Simulation summary

| Compound | System | Method | Remark | Result |
|---|---|---|---|---|
| gas-phase reaction MoOCl4 + HOSiH2OSiH2OH → MoO(OSiH2OSiH2OH)Cl3 + HCl | second reactant: a molecular model of a pair of neighbouring silanols; surface modeled: silica | ωB97X-D3(BJ) | the new group bends back onto the metal, which a surface may not allow | Mo-O distance (new bond in the first product) 1.84 Å; Mo-O Mayer bond order (new bond in the first product) 1.01; H-O distance (new bond in the first product) 0.97 Å; H-O Mayer bond order (new bond in the first product) 0.91; Hirshfeld charge on the Mo in the first product 0.87 e |
| gaseous MoO2F2⁻ | doublet, anion of: difluorodioxomolybdenum | ωB97X-D3(BJ) | - | Mo-O distance (center to ligand) 1.708 Å; Mo-F distance (center to ligand) 1.939 Å; F-Mo-F angle 88 degrees; F-Mo-O angle 112 degrees; O-Mo-O angle 116 degrees |